With HSE06 on r2SCAN geometries, we obtain for an In atom (bonded to 6 O at 2.03 to 2.35 Å) in amorphous In₂O₃ (non-defective cell, melt-quench realization 4) (remark: such values missed their lab check, which had only other elements; a learned potential made the glass) a C_Q (e²qQ/h) of ¹¹⁵In of -268 MHz.
Calculations on an In atom (bonded to 5 O and 1 H; to 5 O without the defect; 2.10 Å from the defect) at interstitial H (charge -1; as H on metal; nearest metals Zn at 1.7 Å, In at 2.1 Å, Zn at 2.9 Å, Ga at 3.0 Å and In at 3.2 Å) in amorphous InGaZnO₄ with r2SCAN meta-GGA (remark: such values missed their lab check, which had only other elements; a learned potential made the glass; usually not the lowest form at this charge; includes a lasting rearrangement of the glass; the sign means little, as η is near 1) yield a C_Q (e²qQ/h) of ¹¹⁵In of -164 MHz and a ηQ of 0.99.
Calculations on an In atom (bonded to 5 O; 3.52 Å from the defect) at an O vacancy holding two H (charge +2; as one H on metal and a hydroxyl; the missing O was bonded to 3 In; nearest metals In at 1.8 Å, In at 2.2 Å, In at 2.3 Å, In at 3.7 Å and In at 3.7 Å) in a-In-Ga-O (cation ratio In:Ga = 3:1) with HSE06 on r2SCAN geometries (remark: such values missed their lab check, which had only other elements; a learned potential made the glass) yield a C_Q (e²qQ/h) of ¹¹⁵In of -292 MHz.
With HSE06 on r2SCAN geometries, we obtain for an In atom (bonded to 6 O; 2.67 Å from the defect) at interstitial H (charge +1; as a hydroxyl; nearest metals In at 2.6 Å, In at 2.7 Å, In at 2.7 Å, Ga at 2.9 Å and In at 3.0 Å) in amorphous mixed oxide of indium, gallium and zinc in the atomic proportions 10:1:1 (remark: such values missed their lab check, which had only other elements; a learned potential made the glass) a C_Q (e²qQ/h) of ¹¹⁵In of 262 MHz.
With r2SCAN meta-GGA, we obtain for an In atom (bonded to 6 O; 3.65 Å from the defect) at interstitial H (charge -1; as H on metal; nearest metals Ga at 1.6 Å, Ga at 2.0 Å, Zn at 2.6 Å, Zn at 3.1 Å and In at 3.3 Å) in amorphous mixed oxide of indium, gallium and zinc in the atomic proportions 2:1:3 (remark: such values missed their lab check, which had only other elements; a learned potential made the glass; usually not the lowest form at this charge) a C_Q (e²qQ/h) of ¹¹⁵In of -127 MHz and a ηQ of 0.79.
Calculations on an In atom (bonded to 5 O; 3.44 Å from the defect) at an O vacancy (charge 0; the missing O was bonded to 1 In, 1 Ga and 1 Zn; nearest metals In at 1.4 Å, Zn at 1.9 Å, Zn at 2.7 Å, Ga at 3.1 Å and In at 3.4 Å) in amorphous mixed oxide of indium, gallium and zinc in the atomic proportions 4:2:3 with LAK on r2SCAN geometries (remark: such values missed their lab check, which had only other elements; a learned potential made the glass) yield a C_Q (e²qQ/h) of ¹¹⁵In of 211 MHz.
Calculations on an In atom (with a share of the trapped electrons; neighbours O at 2.12, 2.14, 2.19, 2.36 and 2.64 Å; nearest metal In at 2.84 Å; 1.74 Å from the defect) at an O vacancy (charge 0; the missing O was bonded to 2 In and 1 Ga; nearest metals In at 1.7 Å, In at 1.7 Å, Ga at 2.6 Å, Ga at 3.1 Å and Ga at 3.3 Å) in amorphous In-Ga oxide (In:Ga = 2:1) with r2SCAN meta-GGA (remark: such values missed their lab check, which had only other elements; a learned potential made the glass; it may ionize in a larger cell) yield a C_Q (e²qQ/h) of ¹¹⁵In of 230 MHz and a ηQ of 0.69.
Calculations on an In atom (neighbours O at 2.05, 2.12, 2.13, 2.15 and 2.35 Å; nearest metal In at 3.10 Å; 2.44 Å from the defect) at interstitial H (charge +1; as a hydroxyl; nearest metals In at 2.4 Å, In at 2.8 Å, Zn at 2.8 Å, In at 2.8 Å and In at 2.9 Å) in amorphous mixed oxide of indium, gallium and zinc in the atomic proportions 3:1:1 with HSE06 on r2SCAN geometries (remark: such values missed their lab check, which had only other elements; a learned potential made the glass) yield a C_Q (e²qQ/h) of ¹¹⁵In of -199 MHz and a ηQ of 0.36.
Calculations on an In atom (bonded to 5 O and 1 H; to 6 O without the defect; 2.14 Å from the defect) at an O vacancy holding two H (charge 0; as two H on metals; the missing O was bonded to 3 In and 1 Zn; nearest metals In at 2.0 Å, In at 2.2 Å, In at 2.3 Å, Zn at 3.1 Å and Ga at 3.6 Å) in amorphous In-Ga-Zn oxide (In:Ga:Zn = 2:1:1) with r2SCAN meta-GGA (remark: such values missed their lab check, which had only other elements; a learned potential made the glass; the sign means little, as η is near 1) yield a C_Q (e²qQ/h) of ¹¹⁵In of 182 MHz and a ηQ of 0.91.
With r2SCAN meta-GGA, we obtain for an In atom (neighbours O at 2.11, 2.14, 2.21, 2.25 and 2.27 Å; H at 2.00 Å; nearest metal Ga at 3.19 Å; 2.0 Å from the defect) at interstitial H (charge -1; as H on metal; nearest metals In at 2.0 Å, In at 2.1 Å, In at 2.3 Å, Zn at 2.8 Å and Ga at 3.4 Å) in amorphous mixed oxide of indium, gallium and zinc in the atomic proportions 5:1:3 (remark: such values missed their lab check, which had only other elements; a learned potential made the glass; usually not the lowest form at this charge) a C_Q (e²qQ/h) of ¹¹⁵In of 183 MHz and a ηQ of 0.44.
With r2SCAN meta-GGA, we obtain for an In atom (bonded to 6 O; 2.91 Å from the defect) at interstitial H (charge +1; as a hydroxyl; nearest metals In at 2.3 Å, Zn at 2.5 Å, In at 2.6 Å, In at 2.6 Å and In at 2.9 Å) in a-In-Zn-O (cation ratio In:Zn = 1:1) (remark: such values missed their lab check, which had only other elements; a learned potential made the glass) a C_Q (e²qQ/h) of ¹¹⁵In of 192 MHz and a ηQ of 0.10.
With r2SCAN meta-GGA, we obtain for an In atom (bonded to 5 O; to 6 O without the defect; 2.50 Å from the defect) at an O vacancy holding one H (charge +1; as H on metal; the missing O was bonded to 2 In, 1 Ga and 1 Zn; nearest metals Ga at 1.8 Å, In at 2.1 Å, Zn at 2.5 Å, In at 2.5 Å and In at 3.6 Å) in amorphous mixed oxide of indium, gallium and zinc in the atomic proportions 2:3:1 (remark: such values missed their lab check, which had only other elements; a learned potential made the glass) a C_Q (e²qQ/h) of ¹¹⁵In of -289 MHz and a ηQ of 0.67.
With HSE06 on r2SCAN geometries, we obtain for an In atom (bonded to 6 O; to 5 O without the defect; 3.40 Å from the defect) at an O vacancy (charge +2; the missing O was bonded to 2 In and 1 Zn; nearest metals Zn at 2.0 Å, In at 2.3 Å, In at 2.6 Å, Ga at 3.2 Å and Zn at 3.3 Å) in amorphous mixed oxide of indium, gallium and zinc in the atomic proportions 3:1:2 (remark: such values missed their lab check, which had only other elements; a learned potential made the glass) a C_Q (e²qQ/h) of ¹¹⁵In of 96 MHz.
With HSE06 on r2SCAN geometries, we obtain for an In atom (bonded to 4 O and 1 H; to 5 O without the defect; 1.92 Å from the defect) at an O vacancy holding one H (charge +1; as H on metal; the missing O was bonded to 1 In and 2 Zn; nearest metals Zn at 1.9 Å, In at 2.1 Å, Zn at 2.4 Å, Zn at 3.0 Å and Zn at 3.0 Å) in amorphous In-Ga-Zn oxide (In:Ga:Zn = 1:3:6) (remark: such values missed their lab check, which had only other elements; a learned potential made the glass) a C_Q (e²qQ/h) of ¹¹⁵In of -322 MHz.
Calculations on an In atom (bonded to 6 O; to 5 O without the defect; 2.93 Å from the defect) at an O vacancy (charge +2; the missing O was bonded to 2 In and 2 Zn; nearest metals Zn at 1.8 Å, In at 2.3 Å, Zn at 2.9 Å, In at 2.9 Å and Zn at 3.2 Å) in amorphous mixed oxide of indium, gallium and zinc in the atomic proportions 2:1:2 with LAK on r2SCAN geometries (remark: such values missed their lab check, which had only other elements; a learned potential made the glass) yield a C_Q (e²qQ/h) of ¹¹⁵In of 229 MHz.
Calculations on an In atom (bonded to 4 O and 1 H; to 5 O without the defect; 1.82 Å from the defect) at interstitial H (charge -1; as H on metal; nearest metals Zn at 1.7 Å, In at 1.8 Å, Zn at 3.0 Å, In at 3.2 Å and In at 3.3 Å) in amorphous In-Zn oxide (In:Zn = 2:1) with HSE06 on r2SCAN geometries (remark: such values missed their lab check, which had only other elements; a learned potential made the glass; usually not the lowest form at this charge) yield a C_Q (e²qQ/h) of ¹¹⁵In of 186 MHz.
With HSE06 on r2SCAN geometries, we obtain for an In atom (with a share of the trapped electrons; neighbours O at 2.13, 2.20, 2.21 and 2.40 Å; nearest metal Ga at 2.66 Å; 1.93 Å from the defect) at an O vacancy (charge 0; the missing O was bonded to 1 In and 2 Ga; nearest metals Ga at 1.4 Å, In at 1.9 Å, Ga at 2.0 Å, In at 3.5 Å and In at 3.6 Å) in amorphous In-Ga-Zn oxide (In:Ga:Zn = 4:1:1) (remark: such values missed their lab check, which had only other elements; a learned potential made the glass) a C_Q (e²qQ/h) of ¹¹⁵In of -189 MHz and a ηQ of 0.65.